DFT results

crystal	symmetry	functional	remark	energy of mixing from CdTe and CdSe in the P63mc structure [meV/atom]
Cd8Te3Se5	Cm	PBEsol	-	9.360
Cd4Te3Se	P6_3mc	r2SCAN	doubtful: it includes the strain energy of another functional's geometry	7.036